Simulation summary

According to r²SCAN, AlBa2AsO6 in Fm-3m (remark: doubtful) has a static relative permittivity of 28.1. According to r²SCAN, Zr3S3SeTe2 in Cm (remark: doubtful: it includes the strain energy of another functional's geometry) has an E_form of -1.36 eV/atom.